Na2Si6O13 in C2/c, no. 15 by r²SCAN, with faces that a learned potential relaxed and DFT didn't → E_form of a 5 nm particle from MLFF-relaxed slabs not re-relaxed in DFT -2.755 eV per atom
K15O8 in F-43m by r²SCAN → K_0 30 GPa